First-principles data

When Ta7Nb5Cr4 (P-43m) is calculated with LAK (remark: doubtful: it includes the strain energy of another functional's geometry), the formation energy is 0.3 eV per atom.